We ran HSE06 hybrid DFT on P_{O} (site 1 of 3) in a sheet of SnI₂O₆F₂ (1 of 18 replaced) (remark: doubtful) and found that its VBM depth below vacuum is 7.2 eV.
When the (100) surface of Rb2CuAuCl2Br4 in I4/mmm (3.7 Å film) is calculated with r2SCAN meta-GGA, the VBM depth below vacuum is 5.3 eV.
We ran GGA-PBEsol on the (11-20) surface of ZnReF6 in R-3 (7.8 Å film) and found that its VBM depth below vacuum is 5.9 eV.
We ran GAM on HfTiNi₂Si₂ (112̄0) in R3m, rhombohedral (7.9 Å thick layer) and found that its VBM depth below vacuum is 4.0 eV.
We ran r2SCAN meta-GGA on BeAg₂SnS₄ (100) in I4̄, tetragonal (8.4 Å thick layer) and found that its VBM depth below vacuum is 5.4 eV.
We ran SCAN+rVV10 on the (112̄0) face of MgCN₂ (magnesium cyanamide) in P6₃/mmc, hexagonal (6.5 Å thick layer) and found that its VBM depth below vacuum is 5.7 eV.
When the (010) surface of GaAl4P4As in Cm (3.9 Å film) is calculated with LAK, the VBM depth below vacuum is 6.2 eV.
When a sheet of MnS2O6F2 in P-3 (1 layer) is calculated with rVV10, the VBM depth below vacuum is 6.4 eV.
We ran HSE12s on KCdBiCl₆ (112̄0) in P312, trigonal (13.8 Å thick layer) and found that its VBM depth below vacuum is 8.0 eV.
When Cs₂TiF₄Cl₂ (010) in C2/m, monoclinic (3.4 Å thick layer) is calculated with GGA-PBEsol, the VBM depth below vacuum is 6.8 eV.
When a two-dimensional structure of GeSbSe in C2/m, monoclinic (number of layers: 2) is calculated with rev-vdW-DF2, the VBM depth below vacuum is 4.7 eV.
When Cd₃Hg₂S₄Se (100) in I4̄m2, tetragonal (6.3 Å thick layer) is calculated with DFT-LDA, the VBM depth below vacuum is 5.6 eV.